compound  symmetry  case  theory  remark  result
monoclinic In3PAsBi  #6  +1.6% biaxial strain in the (001) plane  DFT (PBE)  -  E_strained − E_unstrained 4.218 meV/atom; average in-plane normal stress (+ tensile, − compressive) 1.310 GPa
rhombohedral PbBi2TiO6  #146  +2% biaxial strain in the (0001) plane  DFT (PBEsol)  -  E_strained − E_unstrained 6.929 meV/atom; average in-plane normal stress (+ tensile, − compressive) 3.923 GPa
trigonal ordered Mg0.5Zn0.5O  #156  +2% biaxial strain in the (0001) plane  rigid-ion Morse (force field)  -  E_strained − E_unstrained 3.591 meV/atom; average in-plane normal stress (+ tensile, − compressive) 2.009 GPa
W3Mo5  C2  +1.2% biaxial strain in the (001) plane  PET-OMAD-S (machine-learned potential)  -  E_strained − E_unstrained 5.350 meV/atom; average in-plane normal stress (+ tensile, − compressive) 4.641 GPa
orthorhombic GaAl2N3  #71  +1.6% uniaxial strain along [100], other dimensions held  CHGNet 0.3.0+D3(BJ) (machine-learned potential)  -  E_strained − E_unstrained 2.825 meV/atom; σ (uniaxial, tension positive) 6.049 GPa
Pt4SeS7  -  sheet, +0.5% biaxial strain in its plane  MACE-MPA-0 (machine-learned potential)  -  E_strained − E_unstrained 0.577 meV/atom; mean normal membrane stress (tension positive) 0.506 N/m
NbSSe  -  sheet, -1.5% biaxial strain in its plane  SevenNet-0 (machine-learned potential)  -  E_strained − E_unstrained 4.857 meV/atom; mean normal membrane stress (tension positive) -1.530 N/m
trigonal WMoS2Te2  #156  +6.75% shear strain between [1-100] and [0001]  optB88-vdW  -  E_strained − E_unstrained 1.807 meV/atom; shear component of the stress tensor -0.061 GPa
β-tin-type InSb  I-4m2  +1.6% biaxial strain in the (001) plane, other dimensions held  DFT (PBEsol)  doubtful  E_strained − E_unstrained 5.517 meV/atom
ordered WS1.5Se0.5  -  sheet, +3% uniaxial strain along a shortest lattice vector  GFN1-xTB (tight binding)  -  E_strained − E_unstrained 8.574 meV/atom; uniaxial membrane stress (negative in compression) 2.926 N/m
TaSnS4  -  sheet, +0.75% uniaxial strain in its plane, at right angles to a shortest lattice vector  CHGNet 0.3.0 (machine-learned potential)  -  E_strained − E_unstrained 0.195 meV/atom; uniaxial membrane stress (negative in compression) 0.182 N/m
B2 cesium bromide  -  -1.2% biaxial strain in the (110) plane  DFT (LDA)  -  E_strained − E_unstrained 1.483 meV/atom; average in-plane normal stress (+ tensile, − compressive) -0.572 GPa
monoclinic CoNi7Si3Ge  #6  +2.4% uniaxial strain along [001]  PET-OMat-S (machine-learned potential)  -  E_strained − E_unstrained 3.801 meV/atom; σ (uniaxial, tension positive) 4.395 GPa
InGa2Al2N5  R3m  -1.5% uniaxial strain along [1-100]  MACE-MPA-0+D3(BJ) (machine-learned potential)  -  E_strained − E_unstrained 1.930 meV/atom; σ (uniaxial, tension positive) -3.431 GPa
trigonal InGa3Al2N6  #156  +1.2% biaxial strain in the (0001) plane  PET-MAD-S 1.6 (machine-learned potential)  -  E_strained − E_unstrained 4.023 meV/atom; average in-plane normal stress (+ tensile, − compressive) 4.515 GPa
orthorhombic ordered W0.5Mo0.5O3  #25  +1.5% biaxial strain in the (010) plane, other dimensions held  PET-OMat-S (machine-learned potential)  -  E_strained − E_unstrained 7.441 meV/atom; average in-plane normal stress (+ tensile, − compressive) 5.298 GPa
Cd2ZnTe3  P3m1  -1.2% biaxial strain in the (0001) plane  DFT (PBEsol)  -  E_strained − E_unstrained 2.433 meV/atom; average in-plane normal stress (+ tensile, − compressive) -0.925 GPa
monoclinic ordered In0.75Ga0.25N  #6  +3.6% shear strain between [010] and [100]  CHGNet 0.3.0 (machine-learned potential)  -  E_strained − E_unstrained 1.696 meV/atom; shear component of the stress tensor 0.985 GPa
CuGaSSe  Cc  +2.4% biaxial strain in the (100) plane  DFT (PBE)  -  E_strained − E_unstrained 9.652 meV/atom; average in-plane normal stress (+ tensile, − compressive) 3.024 GPa
tetragonal Ca2ScVO6  #87  +2% biaxial strain in the (001) plane  SevenNet-0 (machine-learned potential)  -  E_strained − E_unstrained 6.668 meV/atom; average in-plane normal stress (+ tensile, − compressive) 4.385 GPa
NbOBrI  -  sheet, +1.5% biaxial strain in its plane  MACE-MPA-0+D3(BJ) (machine-learned potential)  -  E_strained − E_unstrained 4.606 meV/atom; mean normal membrane stress (tension positive) 1.348 N/m
orthorhombic GeSc2Se2Te2  #44  -3% uniaxial strain along [001], other dimensions held  DFT (PBE)  -  E_strained − E_unstrained 8.573 meV/atom; σ (uniaxial, tension positive) -3.660 GPa
ScInN2  P4/mmm  -1% uniaxial strain along [001]  DFT (r2SCAN)  -  E_strained − E_unstrained 1.031 meV/atom; σ (uniaxial, tension positive) -2.572 GPa
hexagonal Hg3AsSe4I  #186  +2.25% shear strain between [1-100] and [11-20]  MACE-MPA-0+D3(BJ) (machine-learned potential)  -  E_strained − E_unstrained 0.719 meV/atom; shear component of the stress tensor 0.349 GPa
w-boron nitride  #186  -2% biaxial strain in the (10-10) plane  DFT (PBE)  -  E_strained − E_unstrained 15.85 meV/atom; average in-plane normal stress (+ tensile, − compressive) -21.77 GPa
orthorhombic ordered AlP0.5As0.5  #31  +1.6% biaxial strain in the (001) plane, other dimensions held  DFT (PBEsol)  -  E_strained − E_unstrained 6.394 meV/atom; average in-plane normal stress (+ tensile, − compressive) 2.926 GPa
t-hafnia  -  +1% uniaxial strain along [001]  DFT (PBEsol)  -  E_strained − E_unstrained 0.923 meV/atom; σ (uniaxial, tension positive) 3.067 GPa
orthorhombic Ti2IrCo2Al  #38  +0.75% biaxial strain in the (100) plane  PET-OMat-S (machine-learned potential)  -  E_strained − E_unstrained 0.935 meV/atom; average in-plane normal stress (+ tensile, − compressive) 1.374 GPa
trigonal strontium cerate  #156  -3% biaxial strain in the (0001) plane, other dimensions held  DFT (PBE)  -  E_strained − E_unstrained 29.18 meV/atom; average in-plane normal stress (+ tensile, − compressive) -10.21 GPa
Ga3AlO6  Cm  +0.8% biaxial strain in the (001) plane  GFN1-xTB (tight binding)  -  E_strained − E_unstrained 1.093 meV/atom; average in-plane normal stress (+ tensile, − compressive) 1.947 GPa
tetragonal BaSr2Sn3O9  #123  +1.6% uniaxial strain along [110]  PET-OMAD-S (machine-learned potential)  -  E_strained − E_unstrained 2.369 meV/atom; σ (uniaxial, tension positive) 3.485 GPa
SnSiGe2  R3m  +0.8% uniaxial strain along [0001]  GFN1-xTB (tight binding)  -  E_strained − E_unstrained 0.537 meV/atom; σ (uniaxial, tension positive) 0.758 GPa